Simulation summary

- S3Se5Sn4 (Cm), under biaxial strain of +1% in the (010) plane: r2SCAN (remark: doubtful) mh* (harmonic average over directions) 0.676 mₑ
- SSe3W2, sheet, +0.5% in-plane biaxial strain: GFN1-xTB (tight binding) mh* (harmonic average over directions) 0.777 mₑ, strain-induced change in total energy 0.599 meV/atom, average in-plane stress σ2D (+ tensile, − compressive) 0.619 N/m
- Ba2HfO6Zr (Fm-3m), -3% equibiaxial strain in (001), other strain components zero: PBE mh* (harmonic average over directions) 1.120 mₑ
- SSeW, sheet: PBE mh* (harmonic average over directions) 0.463 mₑ
- GeO4Si (C2221): r2SCAN mh* (harmonic average over directions) 2.583 mₑ
- AlGa2InO6 (R3), in the ScInGa2O6 lattice: PBEsol (remark: doubtful) mh* (harmonic average over directions) 1.481 mₑ
- GaInS3 (R32): PBE mh* (harmonic average over directions) 0.644 mₑ
- Cl8HfZr (P2): LDA (remark: doubtful) mh* (harmonic average over directions) 1.861 mₑ